formula & case & theory & remark & result \\
\hline
amorphous oxide with a metal composition of In:Ga:Zn = 2:3:1 & O atom (bonded to 1 In and 2 Ga at 1.86 to 2.24 Å), pristine, quenched model 3 & r2SCAN with semicore states & such values missed their lab check; a learned potential made the glass & ¹⁷O quadrupole coupling constant (C_Q) 4.97 MHz \\
a-InGaO (In:Ga = 1:1) & O atom (neighbours Ga at 1.92 Å (which has 6 O), In at 2.03 Å (4 O), In at 2.20 Å (6 O); 3.03 Å from the defect) at an O vacancy (charge 0; the missing O was bonded to 1 In and 2 Ga; nearest metals In at 1.3 Å, Ga at 1.6 Å, In at 3.5 Å, Ga at 3.5 Å and Ga at 3.5 Å) & HSE06 on r2SCAN geometries & such values missed their lab check; a learned potential made the glass; includes a lasting rearrangement of the glass & ¹⁷O quadrupole coupling constant (C_Q) 6.34 MHz; quadrupolar asymmetry parameter η_Q 0.85 \\
a-InZnO (In:Zn = 1:5) & O atom (bonded to 4 Zn; 2.82 Å from the defect) at interstitial H (charge -1; as H on metal; nearest metals Zn at 1.7 Å, Zn at 1.7 Å, Zn at 2.6 Å, In at 2.6 Å and In at 3.3 Å) & HSE06 on r2SCAN geometries & such values missed their lab check; a learned potential made the glass; usually not the lowest form at this charge & ¹⁷O quadrupole coupling constant (C_Q) -1.71 MHz \\
amorphous InGaZnO4 & O atom (bonded to 1 Ga and 3 Zn; 3.96 Å from the defect) at an O vacancy with one H 3.5 Å away (charge -1; as H on metal; the missing O was bonded to 3 In and 1 Ga; the metals nearest to the vacant site are In at 1.6 Å, In at 1.8 Å, In at 2.2 Å, Zn at 3.5 Å and Ga at 3.6 Å) & HSE06 on r2SCAN geometries & such values missed their lab check; a learned potential made the glass; metals trap two of the electrons, and in HSE06 such forms are almost never as stable as charge +1 & ¹⁷O quadrupole coupling constant (C_Q) 1.04 MHz \\
a-InGaO (In:Ga = 2:1) & O atom (bonded to 3 In and 1 Ga; 2.85 Å from the defect) at an O vacancy holding two H (charge +2; as one H on metal and a hydroxyl; the missing O was bonded to 1 In and 2 Ga; nearest metals Ga at 1.8 Å, Ga at 2.0 Å, In at 2.6 Å, In at 3.3 Å and In at 3.3 Å) & r2SCAN & such values missed their lab check; a learned potential made the glass; includes a lasting rearrangement of the glass & ¹⁷O quadrupole coupling constant (C_Q) 2.19 MHz; quadrupolar asymmetry parameter η_Q 0.39 \\
amorphous Ga2O3 & O atom (bonded to 3 Ga; 3.41 Å from the defect) at interstitial H (charge -1; as a hydroxyl; nearest metals Ga at 2.5 Å, Ga at 2.6 Å, Ga at 3.1 Å, Ga at 3.1 Å and Ga at 3.2 Å) & LAK on r2SCAN geometries & such values missed their lab check; a learned potential made the glass; metals trap two of the electrons; includes a lasting rearrangement of the glass & ¹⁷O quadrupole coupling constant (C_Q) 4.75 MHz \\
amorphous oxide with a metal composition of In:Ga:Zn = 2:1:3 & O atom (bonded to 1 Ga and 4 Zn at 1.85 to 2.41 Å), pristine, quenched model 4 & r2SCAN with semicore states & such values missed their lab check; a learned potential made the glass & ¹⁷O quadrupole coupling constant (C_Q) -1.56 MHz \\
amorphous Ga-Zn oxide (Ga:Zn = 2:1) & O atom (bonded to 3 Ga; 2.94 Å from the defect) at an O vacancy holding two H (charge +2; as one H on metal and a hydroxyl; the missing O was bonded to 2 Ga and 2 Zn; nearest metals Ga at 1.9 Å, Zn at 1.9 Å, Ga at 2.4 Å, Zn at 2.5 Å and Zn at 3.3 Å) & HSE06 on r2SCAN geometries & such values missed their lab check; a learned potential made the glass & ¹⁷O quadrupole coupling constant (C_Q) 6.20 MHz \\
amorphous In-Ga-Zn oxide (In:Ga:Zn = 1:1:2) & O atom (bonded to 1 Ga and 3 Zn; 3.69 Å from the defect) at an O vacancy holding two H (charge 0; as two H on metals; the missing O was bonded to 1 Ga and 2 Zn; nearest metals Ga at 1.9 Å, Zn at 1.9 Å, Zn at 2.1 Å, Zn at 3.1 Å and Ga at 3.3 Å) & HSE06 on r2SCAN geometries & such values missed their lab check; a learned potential made the glass & ¹⁷O quadrupole coupling constant (C_Q) 1.92 MHz \\
a-InGaO (In:Ga = 1:2) & O atom (bonded to 1 In and 2 Ga; 3.65 Å from the defect) at an O vacancy (charge +2; the missing O was bonded to 2 In and 1 Ga; nearest metals Ga at 2.0 Å, In at 2.1 Å, In at 2.5 Å, In at 3.0 Å and In at 3.2 Å) & LAK on r2SCAN geometries & such values missed their lab check; a learned potential made the glass & ¹⁷O quadrupole coupling constant (C_Q) 6.52 MHz \\
amorphous oxide with a metal composition of In:Ga:Zn = 1:2:1 & O atom (bonded to 2 In, 1 Ga and 1 Zn at 2.01 to 2.23 Å), pristine, quenched model 7 & LAK on r2SCAN geometries & such values missed their lab check; a learned potential made the glass & ¹⁷O quadrupole coupling constant (C_Q) -1.96 MHz \\
amorphous In-Ga-Zn oxide (In:Ga:Zn = 3:1:1) & O atom (bonded to 3 In and 1 Zn at 2.01 to 2.18 Å), defect-free, quenched sample 6 & r2SCAN with semicore states & such values missed their lab check; a learned potential made the glass & ¹⁷O quadrupole coupling constant (C_Q) -1.86 MHz \\
amorphous oxide with a metal composition of In:Ga:Zn = 1:4:1 & O atom (bonded to 1 In and 2 Ga; 3.66 Å from the defect) at interstitial H (charge -1; as H on metal; nearest metals Ga at 1.6 Å, Ga at 1.8 Å, Zn at 2.8 Å, Ga at 3.1 Å and In at 3.2 Å) & r2SCAN & such values missed their lab check; a learned potential made the glass; usually not the lowest form at this charge & ¹⁷O quadrupole coupling constant (C_Q) 5.48 MHz; quadrupolar asymmetry parameter η_Q 0.64 \\
a-GaZnO (Ga:Zn = 5:1) & O atom (bonded to 3 Ga; 2.64 Å from the defect) (the lower in coupling of 2 such) at an O vacancy with one H 4.0 Å away (charge +1; as H on metal; the missing O was bonded to 3 Ga; the metals nearest to the vacant site are Ga at 1.7 Å, Ga at 2.1 Å, Ga at 2.4 Å, Ga at 3.0 Å and Ga at 3.4 Å) & LAK on r2SCAN geometries & such values missed their lab check; a learned potential made the glass; includes a lasting rearrangement of the glass & ¹⁷O quadrupole coupling constant (C_Q) 4.51 MHz \\
a-InGaO (In:Ga = 1:5) & O atom (bonded to 1 In and 3 Ga; to 1 In and 2 Ga without the defect; 3.79 Å from the defect) at an O vacancy with two H 3.9 and 4.1 Å away (charge 0; as two H on metals; the missing O was bonded to 3 Ga; the metals nearest to the vacant site are Ga at 2.1 Å, Ga at 2.1 Å, Ga at 2.8 Å, Ga at 2.9 Å and Ga at 2.9 Å) & HSE06 on r2SCAN geometries & such values missed their lab check; a learned potential made the glass; includes a lasting rearrangement of the glass & ¹⁷O quadrupole coupling constant (C_Q) -2.54 MHz \\
amorphous In-Ga-Zn oxide (In:Ga:Zn = 5:1:6) & O atom (bonded to 2 In and 2 Zn at 2.09 to 2.26 Å), defect-free, quenched sample 5 & r2SCAN with semicore states & such values missed their lab check; a learned potential made the glass & ¹⁷O quadrupole coupling constant (C_Q) 4.54 MHz \\